compound & case & theory & remark & thermochemical threshold at 0 K [eV] \\
\hline
dissociative electron attachment to gas-phase TiCl$_3$(OSiH$_3$) yielding TiCl$_2$(OSiH$_3$)⁻ + Cl & - & B2GP-PLYP-D3(BJ)//ωB97X-D3(BJ) & not checked against measurements & 2.53 \\
electron-impact cleavage of gaseous [InBr$_3$]2 into the monomer cation InBr$_3$⁺, a neutral InBr$_3$ monomer and 2 outgoing electrons & - & r2SCAN-D4//ωB97X-D3(BJ) & not checked against measurements & 11.17 \\
reaction FeF$_2$(CO)$_2$(g) + e⁻ → FeF$_2$(CO)⁻(g) + CO(g) & - & r2SCAN-D4//ωB97X-D3(BJ) & not checked against measurements & -1.44 \\
reaction AuO(g) + e⁻ → Au⁺(g) + O⁻(g) + e⁻ & - & CCSD(T)//ωB97X-D3(BJ) & not checked against measurements; includes a large, rough spin-orbit shift & 9.95 \\
gas-phase reaction e + PdOCl → PdO + Cl⁺ + 2e & - & PBE0-D3(BJ)//ωB97X-D3(BJ) & not checked against measurements & 16.09 \\
gas-phase dissociative ionization e⁻ + TiCl3(acac) → TiCl2(acac)⁺ + Cl + 2 e⁻ & acac: acetylacetonato & B2GP-PLYP-D3(BJ)//ωB97X-D3(BJ) & not checked against measurements & 9.93 \\
the gas-phase dissociative electron attachment e⁻ + Al(SiH3)Cl → AlCl + SiH3⁻ & - & B2GP-PLYP-D3(BJ)//ωB97X-D3(BJ) & not checked against measurements & -0.21 \\
gas-phase dissociative ionization e⁻ + Ti(NEtMe)4 → Ti(NEtMe)3 + NEtMe⁺ (rearranged) + 2 e⁻ & - & r2SCAN-D4//ωB97X-D3(BJ) & not checked against measurements & 8.68 \\